Formula  Symmetry  Functional  ε_∞  Real part of the refractive index  Double refraction  Optical reflectivity at photon energies below E_g  High-frequency polarizability α_∞ [Å³ per formula unit]
Na2Cu2Si4O11·2H2O  P-1  HSE06  2.57  1.60  0.055  0.054  22.3